amorphous In-Ga-Zn-O (In:Ga:Zn = 1:1:2), Zn atom (bonded to 3 O at 1.82 to 2.04 Å), melt-quench model no. 4, without defects by HSE06 on r2SCAN geometries (remark: such values missed their lab check; a learned potential made the glass) -> ⁶⁷Zn NMR quadrupolar coupling parameter C_Q 48.5 MHz